Computed values

| Crystal | Space group | Case | Method | Remark | Result |
|---|---|---|---|---|---|
| CdHg3ZnS5 | R3m | - | HSE06 | - | theoretical band gap Eg 0.92 eV |
| CoAlGe | P4/nmm | +1% biaxial strain in the (110) plane | r2SCAN+SOC | - | N(E) within ~0.2 eV of EF 0.330 states/eV per atom; maximum site-projected spin moment 0.660 μ_B; maximum absolute local orbital moment 0.025 μ_B |
| InGa5Sb6 | P3m1 | - | MACE-MPA-0+D3(BJ) (machine-learned potential) | - | volume per atom 29.6 Å³/atom |
| In2GaAlSb4 | I-4 | - | SCAN | doubtful: the gap is so narrow that the bands may be inverted | harmonic average of the effective mass of holes over crystal directions 0.039 m₀ |
| TiCu2Si | F-43m | - | HISS | - | volume per atom 13.0 Å³/atom |
| VRuNi2 | P4/mmm | - | PBEsol | - | N(E) within ~0.2 eV of EF 0.939 states/eV per atom; average band velocity magnitude at EF 2.318 10⁵ m/s; Hill-averaged shear modulus GH 130.6 GPa; polycrystalline Young's modulus (Hill) 336.3 GPa; C11 371.4 GPa; C12 232.4 GPa |
| Sr2WO5 | C2/c | - | r2SCAN | - | harmonic average of the effective mass of holes over crystal directions 1.964 m₀ |
| MgGa2SiN4 | I-42m | under an applied pressure of 6 GPa | LMBJ | - | theoretical band gap Eg 4.32 eV |
| Cs2PtF4Cl2 | I4/mmm | - | r2SCAN+SOC | - | E_f -2.11 eV/atom |
| In3Al3P2Sb4 | P3m1 | - | MS0 | - | E_f -0.22 eV/atom |
| NbMoRuPt | Pmmm | - | PET-MAD-S 1.6 (machine-learned potential) | - | K0 253 GPa |
| MgHfRuCu | F-43m | - | BEEF-vdW | without LO-TO splitting | highest-frequency Γ mode without LO–TO splitting 284 cm-1 |
| GaAlAsSb | P3m1 | (0001) biaxial strain, ε = -3.6% | r2SCAN+D4 | - | E(ε) − E(0) 34.36 meV/atom; average in-plane stress (tensile positive) -6.358 GPa |
| Sn5SSe3Te | R3m | [0001] axis strained uniaxially by -1.5% | r2SCAN | - | length of lattice vector a 4.258 Å; unit cell dimension c 53.03 Å; density 5.922 g/cc; ⟨dNN⟩ 3.007 Å; min. Se–1NN distance 3.015 Å; distance from Se to its farthest first-shell neighbor 3.020 Å |
| ZrNbAl4 | F-43m | (001) biaxial strain, ε = +0.5% | optB86b-vdW | - | volume per atom 16.8 Å³/atom |
| In2GaN3 | I-4m2 | - | HSE06 | - | theoretical lowest direct band-gap energy E_dir 1.006 eV |
| Sr2SnPbO6 | Cm | - | vdW-DF | - | E_f -2.07 eV/atom |
| Cu2GeO2 | C2/c | - | WC | doubtful | harmonic average of the effective mass of holes over crystal directions 0.907 m₀ |
| MgCd7SSe7 | P3m1 | -1.5% biaxial strain in the (0001) plane, other dimensions held | HSE06 | - | theoretical band gap Eg 1.71 eV |
| ScGe2SbSe5 | Cm | - | MS2 | - | theoretical lowest direct band-gap energy E_dir 0.849 eV |
| Mg2ScSn | P4/mmm | (001) in-plane biaxial strain of +2.4%, no out-of-plane cell relaxation | r2SCAN | - | ⟨dNN⟩ 3.154 Å; min. Sc–1NN distance 3.154 Å; distance from Sc to its farthest first-shell neighbor 3.192 Å |
| TiAlC2 | P-6m2 | - | optB88-vdW | - | E_f -0.14 eV/atom |
| MoTe2 | P-6m2 | - | r2SCAN+rVV10 | - | lowest zone-center optical phonon frequency (negative if imaginary) 117.8 cm-1 |
| Ge3C5 | P1 | - | PBEsol | - | volume per atom 11.5 Å³/atom |
| In6AlAs6Bi | R3m | - | HSE06 | - | theoretical band gap Eg 0.00 eV |
| CsLiTeO4 | F-43m | - | r2SCAN+D4 | - | lowest zone-center optical phonon frequency (negative if imaginary) -102.5 cm-1; average high-frequency dielectric constant 2.379; long-wavelength refractive index n∞ averaged over polarisation directions 1.542; optical birefringence (extraordinary minus ordinary) 0.000 |
| Pd4S (tetrapalladium sulfide) | P-421c | - | HSE03 | - | N(E) within ~0.2 eV of EF 0.392 states/eV per atom |
| NaTlCdS2 | C2/m | - | PET-OMAD-S+D3(BJ) (machine-learned potential) | - | E_f -0.72 eV/atom |
| Li2TlCl3 | Immm | - | PBEsol | - | effective mass of electrons 0.55 m₀ |
| Sn3Ge4C | P3m1 | [0001] axis strained uniaxially by +2% | PBEsol | without LO-TO splitting | highest-frequency Γ mode without LO–TO splitting 547 cm-1 |
| Sr2HfS4 | Pbam | +1% [010] uniaxial strain, lateral dimensions fixed | PBEsol | - | E(ε) − E(0) 0.544 meV/atom; uniaxial stress σ (positive in tension) 0.716 GPa |
| Cu5ZnAl2 | Cmmm | - | PBEsol | - | volume per atom 12.3 Å³/atom |